1. Si–C bond cleavage in the SiC or SiCO cluster model Si(CH₂SiH₃)₂F-CH₂SiH₃ by HF₂⁻ in aqueous solution, explicit solvation by 3 extra waters, 1 molar etchant, direct channel, not via an adduct: ωB97M-V/C-PCM//B3LYP-D4 (remark: this method missed its lab check) free energy of the pre-reaction complex with respect to the isolated reactants at 25 °C 31.8 kJ mol⁻¹, Gibbs energy of the transition state relative to the separated reactants (Si-F forms, Si-C breaks and H transfer, 25 °C) 166.0 kJ/mol, Gibbs free energy of the product complex relative to the separated reactants at 25 °C -66.7 kJ mol⁻¹
2. attack of aqueous H₃PO₄ that severs the Zn–O bond of Zn(OH)(H₂O)₂–OGa(OH)₂(H₂O) (a molecular model of indium, gallium, zinc or tin oxides such as IGZO or ITO), microsolvated by 3 extra waters, 1 mol/L etchant, metal binds the entering ligand first: r²SCAN-D4/SMD//B3LYP-D4 (remark: this method missed its lab check; includes the metal's uptake of water; the metal may hold too few waters; forms with a further bridge, which can be much lower, were left out) free energy of the pre-reaction complex with respect to the isolated reactants at 25 °C -54.5 kJ mol⁻¹, Gibbs free energy change at 25 °C from the separated reactants to transition state 1 (Zn-O bond-forming step) -38.7 kJ mol⁻¹, Gibbs free energy change from the separated reactants to the bond-intact intermediate bearing a new non-water ligand on the metal center at 25 °C -69.3 kJ mol⁻¹, ΔG(isolated reactants → transition state 2) for cleavage of the Zn–O bond at 25 °C -54.4 kJ mol⁻¹, Gibbs free energy of the product complex relative to the separated reactants at 25 °C -58.0 kJ mol⁻¹
3. Si-O bond breaking by acid hydrolysis (H₃O⁺, aqueous) in the Si(OH)₃-OSiH₃ cluster model of SiO₂, 2 additional explicit water molecules, 1 M etchant, associative mechanism: DLPNO-CCSD(T)/CBS//B3LYP-D4 plus ωB97M-V/SMD solvation (remark: this method missed its lab check; probably too high, as the hydronium must stay beside the bond) free energy of the pre-reaction complex with respect to the isolated reactants at 25 °C 27.5 kJ mol⁻¹, Gibbs free energy difference ΔG at 25 °C of transition state 1 (Si-O formation accompanied by H transfer) with respect to the sum of the isolated reactants 82.2 kJ mol⁻¹, G(adduct intermediate) − G(separated reactants) at 25 °C 74.9 kJ mol⁻¹, ΔG‡ of the second TS (Si–O scission with H transfer, 25 °C) measured from the separated reactants 85.8 kJ mol⁻¹, Gibbs free energy of the product complex relative to the separated reactants at 25 °C 49.7 kJ mol⁻¹
4. the aqueous oxidation of the Si-Si bond of SiH2(SiH3)-SiH3 (a cluster model of silicon) by H2O2, 3 further explicit waters, etchant at 1 mol/L, multistep oxidation: ωB97M-V/C-PCM//B3LYP-D4 (remark: this method missed its lab check) free energy of the pre-reaction complex with respect to the isolated reactants at 25 °C 38.6 kJ mol⁻¹, ΔG(separated reactants → TS1) for Si-O formation with 2 H transfers at 25 °C 118.4 kJ mol⁻¹, ΔG(INT) vs. separated reactants (bond intact, 25 °C) 121.7 kJ mol⁻¹, ΔG(TS2) vs. separated reactants (Si–O formation, Si–Si and O–O scission, H transfer, 25 °C) 144.3 kJ mol⁻¹, Gibbs free energy of the product complex relative to the separated reactants at 25 °C -459.4 kJ mol⁻¹
5. Si-N cleavage reaction in silicon nitride wet etching by aqueous HF₂⁻ (model cluster Si(NHSiH₃)₂(NH₂)-NH₂), 3 additional explicit water molecules, 1 M etchant, associative mechanism: PBE0-D3(BJ)/SMD//B3LYP-D4 (remark: this method missed its lab check) free energy of the pre-reaction complex with respect to the isolated reactants at 25 °C 15.5 kJ mol⁻¹, Gibbs free energy change at 25 °C from the separated reactants to transition state 1 (Si-F bond-forming step) 37.9 kJ mol⁻¹, Gibbs energy change from the separated reactants to the first intermediate (adduct) at 25 °C -18.4 kJ mol⁻¹, Gibbs free energy change from the separated reactants to the second intermediate, an adduct, at 25 °C -18.4 kJ mol⁻¹, ΔG(isolated reactants → transition state 2) for cleavage of the Si–N bond at 25 °C -4.0 kJ mol⁻¹, Gibbs free energy of the product complex relative to the separated reactants at 25 °C -43.5 kJ mol⁻¹
6. cleavage of the Si–N bond of the silicon nitride cluster model Si(NH₂)₂F-NH₂ by H₃PO₄ in aqueous solution, 3 additional explicit water molecules, 1 M etchant, associative mechanism: LC-ωPBE-D3(BJ)/SMD//B3LYP-D4 (remark: this method missed its lab check) free energy of the pre-reaction complex with respect to the isolated reactants at 25 °C 1.1 kJ mol⁻¹, Gibbs free energy change at 25 °C from the separated reactants to transition state 1 (Si-O bond-forming step) 10.1 kJ mol⁻¹, Gibbs energy change from the separated reactants to the first intermediate (adduct) at 25 °C -39.5 kJ mol⁻¹, TS2 free energy referenced to the free reactants (H-transfer step, T = 25 °C) -35.1 kJ mol⁻¹, Gibbs free energy change from the separated reactants to the second intermediate, an adduct, at 25 °C -73.6 kJ mol⁻¹, Gibbs free energy of TS3 (Si-O bond formation) relative to the separated reactants at 25 °C -38.4 kJ mol⁻¹
7. Si-O bond breaking by acid hydrolysis (H₃O⁺, aqueous) in the Si(OH)₂F-OSiH₃ cluster model of SiO₂, 3 additional explicit water molecules, 1 M etchant, associative mechanism: r²SCAN-D4/SMD//B3LYP-D4 (remark: this method missed its lab check; probably too high, as the hydronium must stay beside the bond) free energy of the pre-reaction complex with respect to the isolated reactants at 25 °C 26.2 kJ mol⁻¹, Gibbs energy change from the separated reactants to the first intermediate (adduct) at 25 °C 57.4 kJ mol⁻¹, Gibbs energy ΔG at 25 °C of transition state 2 (2 hydrogen transfers) referenced to infinitely separated reactants 74.8 kJ mol⁻¹, Gibbs free energy change from the separated reactants to the second intermediate, an adduct, at 25 °C 73.0 kJ mol⁻¹, G(TS3, Si-O breaking) − ΣG(isolated reactants) at 25 °C 77.1 kJ mol⁻¹, Gibbs free energy of the product complex relative to the separated reactants at 25 °C 49.6 kJ mol⁻¹
8. aq. H₂O₂ oxidation of GaCl₂(H₂O)-AsH₂ (Ga-As bond, GaAs cluster model), stepwise oxidation mechanism, 3 additional explicit waters, etchant concentration 1 mol/L: ωB97M-V/SMD//B3LYP-D4 (remark: this method missed its lab check; includes the metal's uptake of water; the metal may hold too few waters) free energy of the pre-reaction complex with respect to the isolated reactants at 25 °C 12.3 kJ mol⁻¹, Gibbs energy of the intermediate relative to the separated reactants (with the bond whole and no new group other than water on the metal after the oxidant has split, 25 °C) -268.7 kJ/mol, Gibbs free energy of the product complex relative to the separated reactants at 25 °C -310.0 kJ mol⁻¹
9. the aqueous cleavage of the Si-C bond of SiF3-CH3 (a cluster model of a low-k organosilicate) by F⁻, 1 further explicit water, etchant at 1 mol/L, associative path: LC-ωPBE-D3(BJ)/SMD//B3LYP-D4 (remark: this method missed its lab check; with so few waters the separated reactants lie too high, so the etchant seems too reactive) free energy of the pre-reaction complex with respect to the isolated reactants at 25 °C 31.8 kJ mol⁻¹, Gibbs energy change from the separated reactants to the first intermediate (adduct) at 25 °C -40.3 kJ mol⁻¹, Gibbs free energy change from the separated reactants to the second intermediate, an adduct, at 25 °C -2.5 kJ mol⁻¹, Gibbs energy of the third transition state relative to the separated reactants (Si-C breaks and H transfer, 25 °C) 89.2 kJ/mol, Gibbs free energy of the product complex relative to the separated reactants at 25 °C -135.1 kJ mol⁻¹
10. aqueous oxidation of the Si-Si bond of SiH-Si at a corner of a ten-atom cage cut from silicon and capped with H, as on a (111) face (a cluster model of silicon) by HO2⁻, stepwise oxidation mechanism, 3 additional explicit waters, etchant concentration 1 mol/L: PBE0-D3(BJ)/SMD//B3LYP-D4 (remark: this method missed its lab check) free energy of the pre-reaction complex with respect to the isolated reactants at 25 °C 36.3 kJ mol⁻¹, Gibbs free energy change at 25 °C from the separated reactants to transition state 1 (Si-O bond-forming step) 37.4 kJ mol⁻¹, ΔG(INT) vs. separated reactants (bond intact, 25 °C) 17.3 kJ mol⁻¹, relative free energy ΔG of transition state 2 (Si–O formation with rupture of Si–Si and O–O) at 25 °C with the separated reactants taken as zero 40.5 kJ mol⁻¹, Gibbs free energy of the product complex relative to the separated reactants at 25 °C -438.1 kJ mol⁻¹
11. aqueous cleavage of the Si-O bond of Si(OH)3-OCH3 (a cluster model of deposited SiO2) by HF, 3 additional explicit water molecules, 1 M etchant, associative mechanism: r²SCAN-D4/SMD//B3LYP-D4 (remark: this method missed its lab check) free energy of the pre-reaction complex with respect to the isolated reactants at 25 °C 8.1 kJ mol⁻¹, Gibbs free energy change at 25 °C from the separated reactants to transition state 1 (Si-F bond-forming step) 56.1 kJ mol⁻¹, Gibbs energy change from the separated reactants to the first intermediate (adduct) at 25 °C 26.3 kJ mol⁻¹, Gibbs energy ΔG at 25 °C of transition state 2 (2 hydrogen transfers) referenced to infinitely separated reactants 30.4 kJ mol⁻¹, Gibbs free energy change from the separated reactants to the second intermediate, an adduct, at 25 °C 13.9 kJ mol⁻¹, G(TS3, Si-O breaking) − ΣG(isolated reactants) at 25 °C 19.9 kJ mol⁻¹
12. aqueous-phase peracetic acid oxidation of the Si-Sn bond in a SiF₃-SnH₃ cluster representing SiGeSn, stepwise oxidation mechanism, 3 additional explicit waters, etchant concentration 1 mol/L: r²SCAN-D4/SMD//B3LYP-D4 (remark: this method missed its lab check) free energy of the pre-reaction complex with respect to the isolated reactants at 25 °C 26.9 kJ mol⁻¹, ΔG(separated reactants → TS1) for Si-O formation with 2 H transfers at 25 °C 25.9 kJ mol⁻¹, G(adduct intermediate) − G(separated reactants) at 25 °C 4.4 kJ mol⁻¹, Gibbs energy of the second transition state relative to the separated reactants (Sn-O forms, Si-Sn breaks, O-O breaks and 2 H transfers, 25 °C) -3.2 kJ/mol, Gibbs free energy of the product complex relative to the separated reactants at 25 °C -464.2 kJ mol⁻¹
13. Ge wet-etch step modeled by Ge-Ge cleavage of the GeF₃-GeH₃ cluster with HF in water, 3 additional explicit water molecules, 1 M etchant, associative mechanism: ωB97M-V/C-PCM//B3LYP-D4 (remark: this method missed its lab check) free energy of the pre-reaction complex with respect to the isolated reactants at 25 °C 29.5 kJ mol⁻¹, G(adduct intermediate) − G(separated reactants) at 25 °C 16.4 kJ mol⁻¹, Gibbs energy of the second transition state relative to the separated reactants (Ge-O forms, Ge-Ge breaks and H transfer, 25 °C) 184.4 kJ/mol, Gibbs free energy of the product complex relative to the separated reactants at 25 °C 24.4 kJ mol⁻¹
14. aqueous cleavage of the Si-H bond of SiH-H on an edge of a ten-atom cage cut from silicon and capped with H, as on a (100) face (a cluster model of silicon) by HF2⁻, 3 additional explicit water molecules, 1 M etchant, associative mechanism: PBE0-D3(BJ)/SMD//B3LYP-D4 (remark: this method missed its lab check) free energy of the pre-reaction complex with respect to the isolated reactants at 25 °C 30.9 kJ mol⁻¹, G(adduct intermediate) − G(separated reactants) at 25 °C 56.5 kJ mol⁻¹, Gibbs free energy of TS2 (Si–H bond cleavage with H transfer) relative to the separated reactants at 25 °C 86.2 kJ mol⁻¹, Gibbs free energy of the product complex relative to the separated reactants at 25 °C -21.1 kJ mol⁻¹
15. Si-O bond breaking by HF₂⁻(aq) in SiO₂ modeled as a Si(OH)₃-OSi(OH)₃ cluster, 4 additional explicit water molecules, 1 M etchant, associative mechanism: ωB97M-V/C-PCM//B3LYP-D4 (remark: this method missed its lab check) free energy of the pre-reaction complex with respect to the isolated reactants at 25 °C -12.2 kJ mol⁻¹, Gibbs free energy change at 25 °C from the separated reactants to transition state 1 (Si-F bond-forming step) 31.6 kJ mol⁻¹, G(adduct intermediate) − G(separated reactants) at 25 °C 9.7 kJ mol⁻¹, ΔG‡ of the second TS (Si–O scission with H transfer, 25 °C) measured from the separated reactants 24.8 kJ mol⁻¹, Gibbs free energy of the product complex relative to the separated reactants at 25 °C -10.4 kJ mol⁻¹
16. aqueous oxidation of the Si-H bond of Si(SiH3)(NH2)(OH)-H (a cluster model of silicon with nitrogen) by H2O2, stepwise oxidation mechanism, 3 additional explicit waters, etchant concentration 1 mol/L: LC-ωPBE-D3(BJ)/SMD//B3LYP-D4 (remark: this method missed its lab check) free energy of the pre-reaction complex with respect to the isolated reactants at 25 °C 32.2 kJ mol⁻¹, Gibbs free energy difference ΔG at 25 °C of transition state 1 (Si-O formation accompanied by H transfer) with respect to the sum of the isolated reactants 57.1 kJ mol⁻¹, Gibbs energy change from the separated reactants to the first intermediate (adduct) at 25 °C 56.1 kJ mol⁻¹, Gibbs energy ΔG at 25 °C of transition state 2 (3 hydrogen transfers) referenced to infinitely separated reactants 57.0 kJ mol⁻¹, Gibbs free energy change from the separated reactants to the second intermediate, an adduct, at 25 °C -9.9 kJ mol⁻¹, Gibbs energy of the third transition state relative to the separated reactants (H-O forms, Si-H breaks, O-O breaks and 2 H transfers, 25 °C) 97.5 kJ/mol
17. rupture of the B–O linkage in [B(OH)F₂-OSiH₃]⁻, a molecular cluster model of borosilicate glass, on reaction with OH⁻ under aqueous conditions, 3 extra explicit H2O, [etchant] = 1 M, dissociative mechanism: PBE0-D3(BJ)/SMD//B3LYP-D4 (remark: this method missed its lab check; continuum solvation is poor at so high a charge) free energy of the pre-reaction complex with respect to the isolated reactants at 25 °C 30.8 kJ mol⁻¹, Gibbs energy of the first transition state relative to the separated reactants (B-O breaks, 25 °C) 89.9 kJ/mol, G_INT − ΣG(isolated reactants) at 25 °C for the bond-broken intermediate with the vacated site unoccupied 66.9 kJ mol⁻¹, G(TS2) − G(separated reactants) for the B–O bond-forming and H-transfer step at 25 °C 90.5 kJ mol⁻¹, Gibbs free energy of the product complex relative to the separated reactants at 25 °C 9.5 kJ mol⁻¹
18. aqueous cleavage of the Hf-O bond of Hf(OH)3-OSi(OH)3 (a cluster model of a silicate of Hf) by water, pure-water hydrolysis, 3 explicit water molecules added: PBE0-D3(BJ)/SMD//B3LYP-D4 (remark: this method missed its lab check; includes the metal's uptake of water; the metal may hold too few waters; forms with a further bridge, which can be much lower, were left out) free energy of the pre-reaction complex with respect to the isolated reactants at 25 °C -32.2 kJ mol⁻¹, G(TS) − ΣG(isolated reactants) for Hf–O bond cleavage at 25 °C 11.4 kJ mol⁻¹, Gibbs free energy of the product complex relative to the separated reactants at 25 °C -15.5 kJ mol⁻¹
19. aqueous cleavage of the Si-Si bond of Si(OH)-Si across the dimer of a nine-atom cage cut from Si(100) and capped with H (a cluster model of silicon) by water, in neat water with 3 additional explicit waters, direct route without adduct formation: ωB97M-V/SMD//B3LYP-D4 (remark: this method missed its lab check) free energy of the pre-reaction complex with respect to the isolated reactants at 25 °C 10.6 kJ mol⁻¹, G_TS1 − ΣG(isolated reactants) at 25 °C (forming Si–O and breaking Si–Si with H transfer) 77.8 kJ mol⁻¹, G(intermediate) − G(separated reactants) at 25 °C (bond broken, new group on the center) 58.0 kJ mol⁻¹, Gibbs energy ΔG at 25 °C of transition state 2 (2 hydrogen transfers) referenced to infinitely separated reactants 66.9 kJ mol⁻¹, Gibbs free energy of the product complex relative to the separated reactants at 25 °C -78.4 kJ mol⁻¹
20. aqueous cleavage of the B-N bond of B(OH)2-NHBH2 (a cluster model of boron nitride) by water, 3 additional explicit water molecules, pure water, associative mechanism: PBE0-D3(BJ)/SMD//B3LYP-D4 (remark: this method missed its lab check) free energy of the pre-reaction complex with respect to the isolated reactants at 25 °C 14.7 kJ mol⁻¹, Gibbs free energy change at 25 °C from the separated reactants to transition state 1 (B-O bond-forming step) 51.0 kJ mol⁻¹, G(adduct intermediate) − G(separated reactants) at 25 °C 41.2 kJ mol⁻¹, ΔG_TS2 (B-N breaking + 4 H transfers, T = 25 °C, relative to the free reactants) 99.0 kJ mol⁻¹, Gibbs free energy of the product complex relative to the separated reactants at 25 °C -17.8 kJ mol⁻¹
21. the aqueous cleavage of the Si-N bond of Si(NH2)2F-NHSiH3 (a cluster model of silicon nitride) by NH2OH (by its O), 3 further explicit waters, etchant at 1 mol/L, associative path: LC-ωPBE-D3(BJ)/SMD//B3LYP-D4 (remark: this method missed its lab check) free energy of the pre-reaction complex with respect to the isolated reactants at 25 °C 23.5 kJ mol⁻¹, Gibbs free energy change at 25 °C from the separated reactants to transition state 1 (Si-O bond-forming step) 44.0 kJ mol⁻¹, Gibbs energy change from the separated reactants to the first intermediate (adduct) at 25 °C 29.7 kJ mol⁻¹, TS2 free energy referenced to the free reactants (H-transfer step, T = 25 °C) 29.1 kJ mol⁻¹, Gibbs free energy change from the separated reactants to the second intermediate, an adduct, at 25 °C 25.9 kJ mol⁻¹, Gibbs energy ΔG at 25 °C of the third intermediate (an adduct) referenced to infinitely separated reactants -23.0 kJ mol⁻¹
22. aqueous cleavage of the Sn-O bond of Sn(OH)3-OGa(OH)2(H2O) (a cluster model of an oxide of In, Ga, Zn or Sn, such as IGZO or ITO) by HF with H3O⁺, pathway with the new ligand coordinating to the metal first, 3 additional explicit waters, preformed etchant complex at 1 mol/L: r²SCAN-D4/SMD//B3LYP-D4 (remark: this method missed its lab check; includes the metal's uptake of water; the metal may hold too few waters; forms with a further bridge, which can be much lower, were left out) free energy of the pre-reaction complex with respect to the isolated reactants at 25 °C -90.7 kJ mol⁻¹, Gibbs free energy change at 25 °C from the separated reactants to transition state 1 (Sn-F bond-forming step) -57.8 kJ mol⁻¹, Gibbs free energy of the first intermediate (bond intact, new non-water ligand on the metal) relative to the separated reactants at 25 °C -120.5 kJ mol⁻¹, free energy of intermediate 2, with the bond unbroken and a new non-aqua ligand on the metal centre, relative to the isolated reactants at 25 °C -72.4 kJ mol⁻¹, G(TS3, Sn-O breaking) − ΣG(isolated reactants) at 25 °C -68.7 kJ mol⁻¹, Gibbs free energy of the product complex relative to the separated reactants at 25 °C -114.7 kJ mol⁻¹
23. Si–Sn bond oxidation in SiH₂(OH)-SnH₃ (SiGeSn model cluster) by aqueous HO₂⁻, stepwise oxidation mechanism, 3 additional explicit waters, etchant concentration 1 mol/L: PBE0-D3(BJ)/SMD//B3LYP-D4 (remark: this method missed its lab check) free energy of the pre-reaction complex with respect to the isolated reactants at 25 °C -17.7 kJ mol⁻¹, Gibbs free energy change at 25 °C from the separated reactants to transition state 1 (Si-O bond-forming step) 21.6 kJ mol⁻¹, Gibbs energy change from the separated reactants to the first intermediate (adduct) at 25 °C -2.8 kJ mol⁻¹, ΔG(isolated reactants → transition state 2) for cleavage of the Si–Sn bond at 25 °C 4.3 kJ mol⁻¹, ΔG of the second intermediate vs. separated reactants (bond broken, new group bound to the center, 25 °C) -45.1 kJ mol⁻¹, Gibbs energy of the third transition state relative to the separated reactants (Sn-O forms and O-O breaks, 25 °C) -9.7 kJ/mol
24. cleavage of the Ge–O bond by aqueous F⁻ in the GeH₂(SiH₃)-OH cluster model of SiGe, 3 additional explicit water molecules, 1 M etchant, associative mechanism: LC-ωPBE-D3(BJ)/SMD//B3LYP-D4 (remark: this method missed its lab check) free energy of the pre-reaction complex with respect to the isolated reactants at 25 °C 30.1 kJ mol⁻¹, Gibbs energy change from the separated reactants to the first intermediate (adduct) at 25 °C 50.9 kJ mol⁻¹, TS2 free energy referenced to the free reactants (H-transfer step, T = 25 °C) 73.0 kJ mol⁻¹, Gibbs free energy change from the separated reactants to the second intermediate, an adduct, at 25 °C 72.4 kJ mol⁻¹, Gibbs free energy of the product complex relative to the separated reactants at 25 °C 51.4 kJ mol⁻¹
25. Ge wet-etch step modeled by Ge-Ge cleavage of the GeH(GeH₃)₂-GeH₃ cluster with HF in water, explicit solvation by 3 extra waters, 1 molar etchant, direct channel, not via an adduct: r²SCAN-D4/SMD//B3LYP-D4 (remark: this method missed its lab check) free energy of the pre-reaction complex with respect to the isolated reactants at 25 °C 26.9 kJ mol⁻¹, activation free energy with respect to the isolated reactants at 25 °C (Ge–Ge scission with Ge–F formation and 4 H transfers) 161.4 kJ mol⁻¹, Gibbs free energy of the product complex relative to the separated reactants at 25 °C 50.7 kJ mol⁻¹
26. aqueous cleavage of the Ge-Si bond of Ge(OSiH3)3-SiH3 (a cluster model of SiGe under its native oxide) by HF, explicit solvation by 3 extra waters, 1 molar etchant, direct channel, not via an adduct: ωB97M-V/SMD//B3LYP-D4 (remark: this method missed its lab check) free energy of the pre-reaction complex with respect to the isolated reactants at 25 °C 26.8 kJ mol⁻¹, free energy of activation for Ge–F bond formation with Ge–Si bond cleavage and 4 hydrogen transfers at 25 °C, measured from the isolated reactants 196.2 kJ mol⁻¹, Gibbs free energy of the product complex relative to the separated reactants at 25 °C 1.3 kJ mol⁻¹
27. aqueous cleavage of the Si-As bond of SiH2(OH)-AsH2 (a cluster model of arsenic-doped silicon) by OH⁻, 3 additional explicit water molecules, 1 M etchant, associative mechanism: ωB97M-V/SMD//B3LYP-D4 (remark: this method missed its lab check) free energy of the pre-reaction complex with respect to the isolated reactants at 25 °C -11.8 kJ mol⁻¹, Gibbs free energy difference ΔG at 25 °C of transition state 1 (Si-O formation accompanied by H transfer) with respect to the sum of the isolated reactants 40.5 kJ mol⁻¹, Gibbs energy change from the separated reactants to the first intermediate (adduct) at 25 °C -1.0 kJ mol⁻¹, ΔG of the second intermediate vs. separated reactants (bond broken, new group bound to the center, 25 °C) -38.0 kJ mol⁻¹, Gibbs energy ΔG of transition state 3 (hydrogen transfer step) with respect to infinitely separated reactants at 25 °C -17.2 kJ mol⁻¹, Gibbs free energy of the product complex relative to the separated reactants at 25 °C -76.0 kJ mol⁻¹
28. aqueous Si-Sn scission with HF as the etching species (SiH₂(OH)-SnH₃ cluster for SiGeSn), 3 additional explicit water molecules, 1 M etchant, associative mechanism: r²SCAN-D4/SMD//B3LYP-D4 (remark: this method missed its lab check) free energy of the pre-reaction complex with respect to the isolated reactants at 25 °C 18.1 kJ mol⁻¹, Gibbs energy change from the separated reactants to the first intermediate (adduct) at 25 °C 50.1 kJ mol⁻¹, Gibbs free energy change from the separated reactants to the second intermediate, an adduct, at 25 °C 14.7 kJ mol⁻¹, G_rel of the 3rd TS (Si–Sn bond scission with H transfer, T = 25 °C, zero at isolated reactants) 30.9 kJ mol⁻¹, Gibbs energy at 25 °C of the third reaction intermediate (bond broken, new group bonded to the center) minus that of the separated reactants 1.9 kJ mol⁻¹, TS4 Gibbs energy ΔG referenced to the separate reactants at 25 °C (transfer of hydrogen) 12.6 kJ mol⁻¹
29. Si–Ge bond oxidation in SiH₃-GeH₃ (SiGe model cluster) by aqueous HO₂⁻, stepwise oxidation mechanism, 3 additional explicit waters, etchant concentration 1 mol/L: LC-ωPBE-D3(BJ)/SMD//B3LYP-D4 (remark: this method missed its lab check) free energy of the pre-reaction complex with respect to the isolated reactants at 25 °C 16.5 kJ mol⁻¹, Gibbs free energy change at 25 °C from the separated reactants to transition state 1 (Si-O bond-forming step) 38.0 kJ mol⁻¹, G(adduct intermediate) − G(separated reactants) at 25 °C 25.5 kJ mol⁻¹, Gibbs free energy of TS2 (Ge–O bond formation, Si–Ge and O–O bond cleavage) relative to the separated reactants at 25 °C 72.3 kJ mol⁻¹, Gibbs free energy of the product complex relative to the separated reactants at 25 °C -416.4 kJ mol⁻¹
30. the aqueous cleavage of the Ga-O bond of Ga(OH)2(H2O)-OZn(OH)(H2O)2 (a cluster model of an oxide of In, Ga, Zn or Sn, such as IGZO or ITO) by H2O2 (keeping its O-O bond), 3 further explicit waters, etchant at 1 mol/L, a path on which the metal first binds the new group: LC-ωPBE-D3(BJ)/SMD//B3LYP-D4 (remark: this method missed its lab check; includes the metal's uptake of water; the metal may hold too few waters; forms with a further bridge, which can be much lower, were left out) free energy of the pre-reaction complex with respect to the isolated reactants at 25 °C -0.5 kJ mol⁻¹, Gibbs free energy difference ΔG at 25 °C of transition state 1 (Ga-O formation accompanied by H transfer) with respect to the sum of the isolated reactants 38.9 kJ mol⁻¹, Gibbs free energy change from the separated reactants to the bond-intact intermediate bearing a new non-water ligand on the metal center at 25 °C 10.5 kJ mol⁻¹, ΔG(isolated reactants → transition state 2) for cleavage of the Ga–O bond at 25 °C 49.6 kJ mol⁻¹, Gibbs free energy of the product complex relative to the separated reactants at 25 °C 8.6 kJ mol⁻¹
31. cleavage of the Si–N bond of the silicon nitride cluster model Si(OH)₃-NH₂ by H₃PO₄ in aqueous solution, 2 additional explicit water molecules, 1 M etchant, associative mechanism: r²SCAN-D4/SMD//B3LYP-D4 (remark: this method missed its lab check) free energy of the pre-reaction complex with respect to the isolated reactants at 25 °C -25.5 kJ mol⁻¹, Gibbs free energy change at 25 °C from the separated reactants to transition state 1 (Si-O bond-forming step) -13.0 kJ mol⁻¹, G(adduct intermediate) − G(separated reactants) at 25 °C -42.4 kJ mol⁻¹, ΔG(isolated reactants → transition state 2) for cleavage of the Si–N bond at 25 °C -15.3 kJ mol⁻¹, Gibbs free energy of the product complex relative to the separated reactants at 25 °C -80.4 kJ mol⁻¹
32. Mo-O bond breaking by H₂PO₄⁻(aq) in MoO₃ modeled as a MoO₂(OH)-OMoO₂OH cluster, microsolvated by 3 extra waters, 1 mol/L etchant, metal binds the entering ligand first: PBE0-D3(BJ)/SMD//B3LYP-D4 (remark: this method missed its lab check; includes the metal's uptake of water; the metal may hold too few waters; forms with a further bridge, which can be much lower, were left out) free energy of the pre-reaction complex with respect to the isolated reactants at 25 °C -50.9 kJ mol⁻¹, Gibbs free energy difference ΔG at 25 °C of transition state 1 (Mo-O formation accompanied by H transfer) with respect to the sum of the isolated reactants -43.2 kJ mol⁻¹, Gibbs free energy change from the separated reactants to the bond-intact intermediate bearing a new non-water ligand on the metal center at 25 °C -50.4 kJ mol⁻¹, Gibbs free energy of the product complex relative to the separated reactants at 25 °C -45.0 kJ mol⁻¹